Computed values

| formula | case | theory | remark | Al 2p3/2 chemical shift referenced to the substrate's own Al 2p3/2 line [eV] |
|---|---|---|---|---|
| bare a-Al$_2$O$_3$ surface | surface Al atom (bonded to 3 O, and to C and Zn of the adsorbate; level with the adsorbate-free surface's top heavy atom) beside intact adsorbed ZnEt2, coverage 0.90 per nm² | HSE06 ΔSCF on r²SCAN+rVV10 geometries | its lab check passed, but had no case like this; one small patch, and a learned potential made the glass; at best metastable, as a reacted form is lower; a bond of the surface opens | -1.24 |